Formula  Space group  Theory  Formation energy from the elements [eV atom⁻¹]
Mg$_{2}$ZnBeTe$_{4}$  I$\bar{4}$, tetragonal  DFT-r2SCAN  -0.76
MnIn$_{31}$As$_{31}$Se  R3m, rhombohedral  r2SCAN+rVV10  -0.36